With HSE12, we obtain for the neutral silver self-interstitial (Ag$_{i}$) in SrMg$_{3}$Ag$_{2}$ (#191) (36-atom cell) a density of states N(E) averaged over approximately E$_{F}$ ± 0.4 eV of 0.412 states/eV per atom.
Calculations on V$_{6}$RuCo (#200) with r2SCAN meta-GGA yield a density of states N(E) averaged over approximately E$_{F}$ ± 0.4 eV of 0.836 states/eV per atom.
With OFR2, we obtain for P substituting for Te (7-fold site) in Sc7Si2Te2 (Imm2) (1 in 6) a density of states N(E) averaged over approximately E$_{F}$ ± 0.4 eV of 0.953 states/eV per atom.
Calculations on aluminum incorporated on the tin sublattice (Al$_{Sn}$) in TaSn$_{2}$ (#151) (1 in 18) with r²SCAN+SOC yield a density of states N(E) averaged over approximately E$_{F}$ ± 0.4 eV of 0.390 states/eV per atom.